Computed values

We ran r2SCAN on defect complex of an oxygen vacancy and an added hydrogen atom near the a-Hf0.5Zr0.5O2/a-SiO2 heterointerface (depth in a-Hf0.5Zr0.5O2 = 0.3 Å, relative to interface 1) (remark: one site in one model; includes a wider rearrangement of the stack; its depth differs with its charge; the same calculation in HSE06 missed its lab check) and found that its transition level above valence band of amorphous Hf0.5Zr0.5O2 (+1/-1) is 3.20 eV.